Calculated properties

Task: estimate the r2SCAN+U result for NiSbO2 (space group R-3m).
Answer: mean Bader charge (Ni) 1.35 e, mean Bader charge (Sb) 1.07 e and mean Bader charge (O) -1.21 e

Task: estimate the DFT (r2SCAN) result for CoGa4 (space group R-3m).
Answer: resistivity times mean free path along worst axis 32.2 ×10⁻¹⁶ Ω m²

Task: estimate the DFT (r2SCAN) result for Sm2MgGe2 (space group P4/mbm).
Answer: resistivity times mean free path along worst axis 48.1 ×10⁻¹⁶ Ω m²

Q: What does DFT (r2SCAN) give for Pt2MnSi (space group Cmcm)?
A: The interband ε2 (0.5 eV) is 13, the interband ε2 (0.75 eV) is 11, the interband ε2 (1 eV) is 16, the interband ε2 (1.25 eV) is 17, the interband ε2 (1.5 eV) is 17 and the interband ε2 (2 eV) is 19.

Q: What does r2SCAN+rVV10 give for In2GaSnSe6 (space group C2/c)?
A: The volume is 27.2 Å³/atom.

Q: What does r2SCAN+rVV10 give for Y4SnTe3 (space group Cmmm)?
A: The nearest neighbours (Y–Sn) is 3.00 Å and the nearest neighbours (Y–Te) is 3.09 Å.

Task: estimate the r2SCAN+rVV10 result for SrTeO3 (space group R-3).
Answer: hole mass (in the ab plane) 2.2 m_e and hole mass (along c) 0.82 m_e

Task: estimate the DFT (r2SCAN) result for Cu4Ge (space group Imma).
Answer: electrons per atom (filled shells, Cu 3d) 9.8, band centre from the Fermi level (filled shells, Cu 3d) -3.27 eV, electrons per atom (filled shells, Ge 4s) 1.6, band centre from the Fermi level (filled shells, Ge 4s) -9.10 eV, electrons per atom (filled shells, Ge 4p) 3.4 and band centre from the Fermi level (filled shells, Ge 4p) -4.22 eV

Task: estimate the hybrid DFT (HSE06) result for brucite Mg(OH)2 (space group P-3m1).
Answer: calculated band gap 6.45 eV

Q: What does DFT (r2SCAN) give for Zr6MoZn (space group I4/mmm)?
A: The field gradient Vzz (Mo) is -4.14 ×10²¹ V/m², the field gradient's asymmetry (Mo) is 0.00, the quadrupole coupling size (Mo) is 2.20 MHz, the highest NQR line (Mo) is 0.661 MHz and the field gradient Vzz (Zn) is -0.02 ×10²¹ V/m².

Task: estimate the DFT (r2SCAN) result for TiFeCuAl (space group F-43m).
Answer: mean Bader charge (Ti) 1.30 e, mean Bader charge (Fe) -1.34 e, mean Bader charge (Cu) -1.25 e and mean Bader charge (Al) 1.30 e

Task: estimate the DFT (r2SCAN) result for Fe3Ni12Si (space group P4/mmm).
Answer: field gradient Vzz (Si) -0.14 ×10²¹ V/m² and field gradient's asymmetry (Si) 0.00

Q: What does DFT (r2SCAN) give for TlFe2S3 (space group P21/m)?
A: The net moment is 0.00 μB/atom.

Task: estimate the hybrid DFT (HSE06) result for Cr3B7O13F (space group F-43c).
Answer: calculated least direct gap 4.83 eV

Task: estimate the hybrid DFT (HSE06) result for beta-CaP2O6.
Answer: calculated band gap 7.56 eV

Q: What does DFT (r2SCAN) give for Y2Cu2Sn3 (space group Cmcm)?
A: The resistivity times mean free path along worst axis is 69.8 ×10⁻¹⁶ Ω m².